First-principles data

Calculations on a Pt atom (bonded to 3 C, and to 2 N of the surface) of adsorbed Pt(MeCp)Me3 (with a ligand detached from its metal) on clean AlN(10-10) (coverage 1.08 × 10¹⁴ cm⁻²) with r²SCAN ΔSCF on r²SCAN+rVV10 geometries (remark: not checked against measurements; partly dissociated, with a bond stretched by over 18%; less sure for a transition metal in a compound) yield a core-level Pt 4f7/2 binding-energy shift (relative to Pt bonded to 8 C in gaseous Pt(MeCp)Me3) of -0.11 eV, an initial-state part of the Pt 4f7/2 shift (relative to Pt bonded to 8 C in gaseous Pt(MeCp)Me3) of 1.24 eV and a final-state (screening) part of the Pt 4f7/2 shift (relative to Pt bonded to 8 C in gaseous Pt(MeCp)Me3) of -1.35 eV.